When C at the (11-23)[1-100] symmetric tilt grain boundary of hcp Ru (one solute atom per 0.83 nm²) is calculated with r2SCAN meta-GGA (remark: not checked against measurements; the host has moments that may be an artifact), the solute segregation energy at the fracture surface, lowest-energy site of both surfaces, relative to an interstitial site in bulk Ru (negative means attraction to the surface) is -1.87 eV.